Computed values

| Crystal | Symmetry | Theory | Remark | Result |
|---|---|---|---|---|
| La6RhIr2 | C2/c | r²SCAN | - | net magnetization 0.0 Bohr magnetons per atom |
| (110) MgZnSi₂N₄ surface | Pc | r2SCAN+rVV10 | may be polar | surface formation energy 2.6 J/m² |
| Cu₂Ta₄O₁₁ | P2₁/c | r²SCAN | - | cell volume per atom 12 Å3/atom |
| Hf₃GeB₄ | P6̄m2 | r²SCAN | - | crystallographic density Dx 11.19 g/cm³; signed distance to the hull of all other phases (positive above) 45 meV per atom; cohesive energy per atom 6.90 eV atom⁻¹; total DOS at the Fermi energy 0.17 per eV per atom |